DFT results

r2SCAN with spin–orbit coupling gives Ti2PbC in P63/mmc (remark: not checked against measurements) a squared Drude plasma energy (along a) of 24.7 eV² and a squared Drude plasma energy (along c) of 4.12 eV².
HSE06 hybrid DFT predicts that the Moᵢ defect in wurtzite GaN (net magnetization 2 μB (q = +2), 1 μB (q = +1)) (remark: the carrier changes its orbital on the way; such barriers missed their lab check, and real ones can be far lower) has a Marcus capture barrier (electron capture at charge +2) of 0.01 eV and a Marcus capture barrier (hole capture at charge +1) of 1.18 eV.
RPBE//rev-vdW-DF2 gives the surface reaction AlBr(ads) + H(ads) → Al(ads) + HBr(ads) on Mo(321) (remark: this method puts whole depositions too far uphill) a reaction energy (each species adsorbed separately) of 2.32 eV.
CCSD(T)//ωB97X-D3(BJ) predicts that the gas-phase dissociative ionization e⁻ + Al(OSiH3) → Al + SiH3O⁺ (rearranged) + 2 e⁻ (remark: not checked against measurements) has a thermochemical threshold energy at 0 K of 12.14 eV.
r2SCAN + Boltzmann transport with a constant mean free path gives gamma-CuTi-type AgZr (cell and coordinates from the r²SCAN meta-GGA) (remark: this method missed its lab check; a component's sign depends on the scattering that is assumed) an ordinary weak-field Hall coefficient at 295 K (negative if electron-like) (field along a) of 1.69 ×10⁻¹⁰ m³/C, an ordinary weak-field Hall coefficient at 295 K (negative if electron-like) (field along c) of -0.579 ×10⁻¹⁰ m³/C and an ordinary weak-field Hall coefficient at 295 K (negative if electron-like) (averaged over directions) of 0.936 ×10⁻¹⁰ m³/C.
PBEsol ΔSCF on HSE06 geometries gives an N atom (bonded to 1 H at 1.01 Å and 3 Ga at 1.95 Å; bonded to the added H; 3.7 Å into the Al0.25Ga0.75N from the interface at the Ga face (0001) of GaN) at interstitial H (charge +1; 2.7 Å into the Al0.25Ga0.75N from the interface at the Ga face (0001) of GaN) in a stack of pseudomorphic Al0.25Ga0.75N on GaN(0001) (remark: atoms' shifts narrowly missed their lab check; one small model of the interface; the alloy is an ordered stand-in) a core-level N 1s binding-energy shift (relative to the same atom without the defect) of 1.12 eV, an initial-state part of the N 1s shift (relative to the same atom without the defect) of 0.84 eV and a final-state (screening) part of the N 1s shift (relative to the same atom without the defect) of 0.28 eV.
r2SCAN ΔSCF gives Zr on Hf's site next to a vacancy of O in monoclinic HfO2 in P21/c (charge 0, on the O site with 4 Hf at 2.14 to 2.25 Å, atom: Hf with 6 O at 2.05 to 2.21 Å, 2.1 Å from the defect) (remark: such values missed their lab check, which had only other elements; the frozen core may make Hf's shifts 10 to 20% too large) a core-level Hf 4f binding-energy shift (relative to the perfect crystal) of -0.52 eV, an initial-state part of the Hf 4f shift (relative to the perfect crystal) of -0.11 eV and a final-state (screening) part of the Hf 4f shift (relative to the perfect crystal) of -0.41 eV.
LAK on r2SCAN geometries gives an O atom (bonded to 4 In; 3.49 Å from the defect) at interstitial H (charge +1; as a hydroxyl; nearest metals In at 2.5 Å, In at 2.7 Å, Zn at 2.7 Å, In at 2.9 Å and In at 3.1 Å) in amorphous In-Ga-Zn oxide (In:Ga:Zn = 10:1:1) (remark: such values missed their lab check; a learned potential made the glass) a quadrupole coupling C_Q of ¹⁷O of -2.32 MHz.
harmonic transition-state theory on RPBE//rev-vdW-DF2 gives the reaction Ru(acac)3* → Ru(CH3C(O)CHC(CH2)O)(acac)2* + H* on Ru(0001) precovered with 5.0 H per nm² (1.59 nm² cell, acac: acetylacetonate) (remark: the search may have missed a lower arrangement of the layer; may be too fast, as any rise to the separated fragments isn't counted; the reactant is unbound in this method, so this means little) a log10 of the forward rate constant in s⁻¹ (200 °C) of 10.9, a log10 of the forward rate constant in s⁻¹ (300 °C) of 11.1 and a log10 of the forward rate constant in s⁻¹ (400 °C) of 11.3.
PBE0-D3(BJ)//ωB97X-D3(BJ) gives the gas-phase dissociative ionization e⁻ + Si(vinyl)Cl2 → SiCl2 + C2H3⁺ + 2 e⁻ (remark: not checked against measurements) a thermochemical threshold energy at 0 K of 11.20 eV.
PBE0-D3(BJ)//ωB97X-D3(BJ) predicts that the EI fragmentation pathway CoS + e⁻ → Co⁺ + S + 2e⁻ (gas phase) (remark: not checked against measurements) has a thermochemical threshold energy at 0 K of 11.21 eV.
ωB97M-V//ωB97X-D3(BJ) gives the gas-phase dissociative ionization e⁻ + GeCpCl3 → GeCl3⁺ + Cp + 2 e⁻ (remark: not checked against measurements) a thermochemical threshold energy at 0 K of 11.03 eV.